{"compound": "Al2 Hf1 Sc4 (0001) surface", "space_group": "R-3m, no. 166", "system": "t_film = 14.5 Å", "method": "LDA (VWN)", "remark": "doubtful: it includes the strain energy of another functional's geometry", "specific surface energy [J/m2]": 1.35}
{"compound": "La6 P1 Sb5 (010) surface", "space_group": "C2/m, no. 12", "system": "t_film = 13.5 Å", "method": "LDA", "remark": "doubtful: it includes the strain energy of another functional's geometry", "specific surface energy [J/m2]": 1.06}
{"compound": "Ge1 N2 O1 Ti1 (010) surface", "space_group": "Cc, no. 9", "system": "t_film = 12.0 Å", "method": "MACE-MPA-0+D3(BJ) (machine-learned potential)", "specific surface energy [J/m2]": 1.39}
{"compound": "Be1 O1 (110) surface", "space_group": "F-43m, no. 216", "system": "t_film = 5.4 Å", "method": "SevenNet-0 (machine-learned potential)", "specific surface energy [J/m2]": 1.27}
{"compound": "Ag1 Bi1 F4 (100) surface", "space_group": "I4₁md, no. 109", "system": "t_film = 11.5 Å", "method": "BLYP", "remark": "doubtful: it includes the strain energy of another functional's geometry", "specific surface energy [J/m2]": 0.21}
{"compound": "CaCu2Ge", "space_group": "P63/mmc", "system": "(10-10) surface, 7.1 Å film", "method": "PBEsol", "remark": "doubtful: this method may have relaxed the cell to another structure than the given one", "specific surface energy [J/m2]": 1.33}
{"compound": "C2 P2 Ti3 V1 (11-20) surface", "space_group": "P3m1, no. 156", "system": "t_film = 6.2 Å", "method": "HSE06", "remark": "doubtful: it includes the strain energy of another functional's geometry", "specific surface energy [J/m2]": 2.54}
{"compound": "O2 Sn1 Zn1 (001) surface", "space_group": "P-1, no. 2", "system": "t_film = 22.2 Å", "method": "LDA", "remark": "doubtful: it includes the strain energy of another functional's geometry", "specific surface energy [J/m2]": 0.44}
{"compound": "TlAt", "space_group": "Fm-3m", "system": "(001) surface, 10.5 Å film", "method": "PET-MAD-S 1.6 (machine-learned potential)", "specific surface energy [J/m2]": 0.08}
{"compound": "As2 Cu1 Yb1 (100) surface", "space_group": "P4/nmm, no. 129", "system": "t_film = 9.7 Å", "method": "HSE06", "remark": "doubtful: it includes the strain energy of another functional's geometry", "specific surface energy [J/m2]": 1.00}
{"compound": "MgZrZn2", "space_group": "Fm-3m", "system": "(110) surface, 6.9 Å film", "method": "HSEsol", "remark": "doubtful: it includes the strain energy of another functional's geometry", "specific surface energy [J/m2]": 1.42}
{"compound": "Ag1 W7 (010) surface", "space_group": "Cmmm, no. 65", "system": "t_film = 4.4 Å", "method": "HSE06", "remark": "doubtful: it includes the strain energy of another functional's geometry", "specific surface energy [J/m2]": 2.97}
{"compound": "Ag1 F1 Sr1 Te1 (100) surface", "space_group": "P4/nmm, no. 129", "system": "t_film = 8.6 Å", "method": "PBEsol", "specific surface energy [J/m2]": 0.55}
{"compound": "As1 Te2 (0001) surface", "space_group": "P-3m1, no. 164", "system": "t_film = 10.9 Å", "method": "PBEsol", "specific surface energy [J/m2]": 0.38}
{"compound": "ordered GaAs₀.₈Sb₀.₂ (100) surface", "space_group": "I-4, no. 82", "system": "t_film = 13.6 Å", "method": "r2SCAN+D3(BJ)-ATM", "remark": "doubtful: it includes the strain energy of another functional's geometry", "specific surface energy [J/m2]": 1.11}
{"compound": "In4 Pd1 Y5 (101) surface", "space_group": "P4/mmm, no. 123", "system": "t_film = 13.8 Å", "method": "r2SCAN", "specific surface energy [J/m2]": 1.23}